Simulation summary

In2GaAl2Sb5 [Imm2] by GGA-PBE => arithmetic mean of the Voigt and Reuss shear moduli 24.52 GPa, VRH Young's modulus 61.67 GPa, Voigt-Reuss-Hill Poisson ratio ν_VRH 0.257, empirically predicted hardness H_V 3.703 GPa, polycrystalline longitudinal elastic wave velocity v_l 3.910 km s⁻¹, polycrystalline transverse sound velocity 2.235 km s⁻¹
K2AuAs [Cmcm] by GGA-PBEsol => arithmetic mean of the Voigt and Reuss shear moduli 11.02 GPa, VRH Young's modulus 28.49 GPa, ω_max(Γ) of the simulation cell 215.5 cm⁻¹, Voigt-Reuss-Hill Poisson ratio ν_VRH 0.293, polycrystalline longitudinal elastic wave velocity v_l 2.731 km s⁻¹, polycrystalline transverse sound velocity 1.478 km s⁻¹